First-principles data

Formula  System  Functional  Remark  ETS − EIS, with the adsorbed reactant as initial state [eV]
reaction Hf(N(CH3)2)3(NH3)(Cp)* → Hf(N(CH3)2)3(Cp)* + NH3* on Hf/N-terminated HfN(100)  -  rev-vdW-DF2  this method missed its lab check  0.19
the reaction Ni(tmeda)Cl2* → NiCl2* + tmeda* on Ni/Si-terminated NiSi(111) precovered with 7.8 Ni per nm²  1.54 nm² cell, tmeda: tetramethylethylenediamine  RPBE//rev-vdW-DF2  an adsorbed state may be short-lived; it may split as it lands; the path may rise further; only an estimate, as no saddle converged; may be bound too weakly, as this method favours another spin  0.43